A15 Mo₃Si by BEEF-vdW => incompressibility 247 GPa
barium zinc tungsten oxide (Ba₂ZnWO₆) (space group Fm3̄m), geometry: r2SCAN by r2SCAN with independent particles and HSE06's gap, at long wavelengths => index of refraction 2.13, n_max − n_min 0.000